Computed values

Crystal, Symmetry, Theory, min. direct gap minus E_g (optimally tuned hybrid DFT) [eV]
lithium telluride, "P6₃/mmc, no. 194", "an optimally tuned hybrid (PBE-based, with a spin-orbit correction)", 0.59
zinc sulfate, "I-4, no. 82", "an optimally tuned hybrid (PBE-based, with a spin-orbit correction)", 0.53
LiCuO₂, "C2/m, no. 12", "an optimally tuned hybrid (PBE-based, with a spin-orbit correction)", 0.49
rubidium hexafluorosilicate, "Fm-3m, no. 225", "an optimally tuned hybrid (PBE-based, with a spin-orbit correction)", 0.00